First-principles data

Compound, Case, Functional, Remark, Result
a-InGaZnO4 (cooling rate 270 K/ps), "Zn atom (bonded to 4 O; 2.56 Å from the defect) at interstitial H (charge -1; as H on metal; nearest metals Ga at 1.7 Å, Zn at 1.8 Å, Zn at 2.6 Å, In at 3.0 Å and Ga at 3.1 Å)", HSE06 on r2SCAN geometries, such values missed their lab check; a learned potential made the glass; usually not the lowest form at this charge, ⁶⁷Zn C_Q 15.8 MHz
amorphous In-Zn oxide (In:Zn = 1:3), "Zn atom (bonded to 4 O; 2.77 Å from the defect) at an O vacancy holding one H (charge +1; as H on metal; the missing O was bonded to 2 In and 2 Zn; nearest metals Zn at 1.8 Å, Zn at 2.3 Å, In at 2.5 Å, In at 2.6 Å and Zn at 2.8 Å)", r²SCAN, "such values missed their lab check; a learned potential made the glass; the sign means little, as η is near 1", ⁶⁷Zn C_Q -22.0 MHz; asymmetry ηQ of the quadrupole coupling tensor 0.92
amorphous In-Ga-Zn-O (In:Ga:Zn = 1:3:6), "Zn atom (bonded to 4 O at 1.93 to 2.06 Å), defect-free, quenched sample 3", LAK on r2SCAN geometries, such values missed their lab check; a learned potential made the glass, ⁶⁷Zn C_Q 27.5 MHz